With PET-OMat-S (machine-learned potential), we obtain for Cd2InVAs4 (space group I-4, #82) (-0.75% biaxial strain in the (001) plane) an average volume per atom of 27.2 Å3/atom.
With HSE12s, we obtain for Sb4Te4Se3S (space group P1) a computed band gap of 0.00 eV.
Calculations on Ca4As2HBr (space group R-3m, #166) with PBEsol+D3 yield a lowest zone-centre optic mode frequency (negative when imaginary) of 67.43 cm⁻¹.
Calculations on Fe2CoPd8 (space group C2/m, #12) with SevenNet-l3i5 (machine-learned potential) yield an average volume per atom of 14.5 Å3/atom.